Calculated properties

ωB97X-D3(BJ) predicts that the gas-phase oxidative addition of SiH2Cl2 to Ir(CH2CHCH2)(CO)3 to form IrH(CH2CHCH2)(SiHCl2)(CO)3 has a Hirshfeld partial charge on Ir in the reaction product of 0.03 e.
ωB97X-D3(BJ) predicts that the gas-phase oxidative addition Ir(CH2CHCH2)(CO)3 + HI → IrH(CH2CHCH2)I(CO)3 (remark: the path may end in a higher isomer of the product) has a Hirshfeld partial charge on Ir in the reaction product of 0.09 e.